First-principles data

rev-vdW-DF2 run on a 2-atom Pd cluster on graphene, lowest form found, unreacted with the surface (remark: the same calculation in r2SCAN+rVV10 missed its lab check) finished: binding energy per atom against isolated adatoms (positive if bound) = 0.28 eV, energy to detach one atom as an isolated adatom = 0.55 eV, energy per atom relative to the bulk metal = 2.43 eV, binding energy per atom against free atoms (positive if bound) = 1.60 eV
rev-vdW-DF2 run on BH2Cl adsorbed on Rh(211) (remark: this method missed its lab check on binding energies) finished: harmonic free energy of adsorption at 10 Pa (200 °C) = -1.32 eV, harmonic free energy of adsorption at 10 Pa (300 °C) = -1.06 eV, harmonic free energy of adsorption at 10 Pa (400 °C) = -0.80 eV
HSE06 on r2SCAN geometries run on amorphous In-Ga-Zn oxide (In:Ga:Zn = 1:3:6), O atom (bonded to 1 Ga and 3 Zn; 3.78 Å from the defect) at interstitial H (charge +1; as a hydroxyl; nearest metals Zn at 2.4 Å, Ga at 2.4 Å, Ga at 2.5 Å, Ga at 2.5 Å and Zn at 2.6 Å) (remark: such values missed their lab check; a learned potential made the glass; includes a lasting rearrangement of the glass) finished: quadrupole coupling C_Q of ¹⁷O = 2.88 MHz
LDA run on tetragonal (P42/nmc) Hf0.5Zr0.5O2 with Sn on 6.25% of the cation sites and uncompensated vacancies on 3.12% of the O sites, stress-free, one quasi-random Hf15Zr15Sn2O62 cell (remark: not checked against measurements) finished: theoretical band gap (counting any defect levels) = 2.76 eV
detailed balance with unit sticking on RPBE//rev-vdW-DF2 run on HCl on the mixed silicon/titanium-terminated Ti5Si3 (0001) surface (remark: the same calculation in rev-vdW-DF2 missed its lab check on binding energies; the program warned about an electronic state) finished: log10 of the desorption rate constant in s⁻¹ (200 °C) = 13.9, log10 of the desorption rate constant in s⁻¹ (300 °C) = 13.9, log10 of the desorption rate constant in s⁻¹ (400 °C) = 13.9
r2SCAN+rVV10 run on rutile TiO2 with 1 Sr for Ti and 2 Ta for Ti in 8 formula units, lowest arrangement found, stress-free, space group Cm (remark: not checked against measurements) finished: theoretical band gap = 2.75 eV
PBE0-D3(BJ)//ωB97X-D3(BJ) run on gas-phase dissociative electron attachment e⁻ + HfMeF2 → HfMeF + F⁻ (remark: not checked against measurements; the spin-orbit correction may lower a closed shell slightly too much) finished: thermochemical threshold energy at 0 K = 3.64 eV
r2SCAN+rVV10 run on α-cristobalite SiO2(101) surface with 4.9 single silanols/nm², etch step (*O)HfF3 + HF(g) → *OH + HfF4(g) (HF breaking the last Hf-O back bond; once the site has reacted with 2 HF; Hf in place of the reacting Si atom; the site also has a dative bond to *OH), supercell cross-section 1.63 nm² (remark: the reference surface relaxed to a lower form) finished: length of the new O-H bond in the product = 0.97 Å
transition-state theory on rev-vdW-DF2//r2SCAN+rVV10 run on amorphous Al2O3 with 7.2 OH per nm², tetrakis(ethylmethylamido)hafnium adsorbed, 2.22 nm² cell, gas at 10 Pa (remark: not checked against measurements; includes a surface proton's move; one patch of a glass that a learned potential made; the slab has a lower form) finished: log10 of the equilibrium fractional coverage by the intact molecule, ignoring reactions (250 °C) = -6.7
rev-vdW-DF2 run on CH3F(ads) on Si-terminated TiSi2(111), C54 phase finished: C-H bond length within the adsorbate = 1.10 Å, C-F bond length within the adsorbate = 1.40 Å
PBEsol ΔSCF on r2SCAN+rVV10 geometries run on hydroxylated monoclinic HfO2(-111), with 2.3 terminal OH and 2.3 bridging OH per nm², surface O atom (bonded to Hf, and to Hf of the adsorbate; 0.1 Å above the adsorbate-free surface's top heavy atom) beside the adsorbed product of the step O-H* + O-Hf(MeCp)2(OMe)* → (O)2Hf(MeCp)2* + MeOH (earlier: Hf(MeCp)2Me(OMe) binds at O-H and loses Me as CH4), coverage 0.76 per nm² (remark: its lab check passed, but had no case like this; the product may have lower forms) finished: core-level O 1s binding energy (from the vacuum level of the adsorbate-free surface, calibrated to one measured line) = 534.70 eV, core-level O 1s binding-energy shift (relative to the substrate's own line) = -0.65 eV
r2SCAN molecular dynamics run on fluorinated MgO(111), with 13.1 bridging F per nm², recoil ejection of MgF from the surface, kick along the outward normal to the group MgF as a whole with ligands that it shared with its neighbours, which has 3 Mg-O, 2 Mg-F and 2 F-Mg bonds to the surface and whose Mg lies 0.96 Å below the highest atom, 0.91 nm² cell at 0 K (remark: not checked against measurements) finished: outward kinetic energy left to the MgF once it has escaped (estimated after a recoil of 14.01 eV) = 0.20 eV, outward kinetic energy left to the MgF once it has escaped (estimated after a recoil of 15.72 eV) = 2.62 eV